Computed values

| Crystal | Space group | Theory | Result |
|---|---|---|---|
| hexagonal ZrPdCuAl | P$\bar{6}$m2 | r²SCAN | ⟨q$_{Bader}$⟩(Zr) 1.68 e; ⟨q$_{Bader}$⟩(Pd) -1.87 e; ⟨q$_{Bader}$⟩(Cu) -1.20 e; ⟨q$_{Bader}$⟩(Al) 1.39 e |
| triclinic C$_{22}$H$_{28}$Ag$_2$N$_4$O$_{10}$S$_2$ | P$\bar{1}$ | r²SCAN+rVV10 | ⟨q$_{Bader}$⟩(Ag) 0.62 e; ⟨q$_{Bader}$⟩(C) 0.17 e; ⟨q$_{Bader}$⟩(O) -1.36 e; ⟨q$_{Bader}$⟩(N) -1.30 e; ⟨q$_{Bader}$⟩(H) 0.25 e; ⟨q$_{Bader}$⟩(S) 3.38 e |
| trigonal Cs$_2$Ga$_2$Sb$_2$O$_7$ | P$\bar{3}$m1 | r²SCAN | ⟨q$_{Bader}$⟩(Cs) 0.87 e; ⟨q$_{Bader}$⟩(Ga) 1.96 e; ⟨q$_{Bader}$⟩(Sb) 1.84 e; ⟨q$_{Bader}$⟩(O) -1.33 e |
| KTaMoO6 | P3 | r²SCAN | ⟨q$_{Bader}$⟩(K) 0.90 e; ⟨q$_{Bader}$⟩(Ta) 2.94 e; ⟨q$_{Bader}$⟩(Mo) 2.84 e; ⟨q$_{Bader}$⟩(O) -1.11 e |
| orthorhombic Li$_3$GaAs$_2$ | Ibam | r²SCAN | ⟨q$_{Bader}$⟩(Li) 0.88 e; ⟨q$_{Bader}$⟩(Ga) 0.52 e; ⟨q$_{Bader}$⟩(As) -1.58 e |
| FrHTe | Amm2 | r²SCAN+rVV10 | ⟨q$_{Bader}$⟩(Fr) 0.77 e; ⟨q$_{Bader}$⟩(H) -0.02 e; ⟨q$_{Bader}$⟩(Te) -0.75 e |
| monoclinic Sc$_3$Ti$_2$NbN$_6$ | C2/m | r²SCAN | ⟨q$_{Bader}$⟩(Sc) 1.78 e; ⟨q$_{Bader}$⟩(Ti) 1.88 e; ⟨q$_{Bader}$⟩(Nb) 2.00 e; ⟨q$_{Bader}$⟩(N) -1.85 e |
| EuAl2S4 | Cccm | r²SCAN | ⟨q$_{Bader}$⟩(Eu) 1.55 e; ⟨q$_{Bader}$⟩(Al) 2.35 e; ⟨q$_{Bader}$⟩(S) -1.56 e |
| monoclinic Y$_3$ONS$_2$ | C2/m | r²SCAN | ⟨q$_{Bader}$⟩(Y) 2.06 e; ⟨q$_{Bader}$⟩(O) -1.44 e; ⟨q$_{Bader}$⟩(N) -1.86 e; ⟨q$_{Bader}$⟩(S) -1.45 e |
| Sr3AgBi3 | C2/m | r²SCAN+rVV10 | ⟨q$_{Bader}$⟩(Sr) 1.37 e; ⟨q$_{Bader}$⟩(Ag) -0.41 e; ⟨q$_{Bader}$⟩(Bi) -1.23 e |
| CuC10N3H9Cl2 | C2 | r²SCAN+rVV10 | ⟨q$_{Bader}$⟩(Cu) 1.03 e; ⟨q$_{Bader}$⟩(C) 0.30 e; ⟨q$_{Bader}$⟩(N) -1.33 e; ⟨q$_{Bader}$⟩(H) 0.15 e; ⟨q$_{Bader}$⟩(Cl) -0.66 e |
| Sc4Pt3Ag | R-3m | r²SCAN | ⟨q$_{Bader}$⟩(Sc) 1.66 e; ⟨q$_{Bader}$⟩(Pt) -1.90 e; ⟨q$_{Bader}$⟩(Ag) -0.94 e |
| TlIn₂UI₆ | No. 146 | r²SCAN+U | ⟨q$_{Bader}$⟩(Tl) 0.64 e; ⟨q$_{Bader}$⟩(In) 0.67 e; ⟨q$_{Bader}$⟩(U) 1.88 e; ⟨q$_{Bader}$⟩(I) -0.64 e |
| La11Ni4Sn6 | C2/m | r²SCAN | ⟨q$_{Bader}$⟩(La) 1.25 e; ⟨q$_{Bader}$⟩(Ni) -0.96 e; ⟨q$_{Bader}$⟩(Sn) -1.66 e |
| rhombohedral CsNa$_2$Cu$_3$As$_2$ | R$\bar{3}$m | r²SCAN | ⟨q$_{Bader}$⟩(Cs) 0.71 e; ⟨q$_{Bader}$⟩(Na) 0.82 e; ⟨q$_{Bader}$⟩(Cu) -0.06 e; ⟨q$_{Bader}$⟩(As) -1.08 e |
| TaNi3S4 | P-43m | r²SCAN | ⟨q$_{Bader}$⟩(Ni) 0.46 e; ⟨q$_{Bader}$⟩(Ta) 1.74 e; ⟨q$_{Bader}$⟩(S) -0.78 e |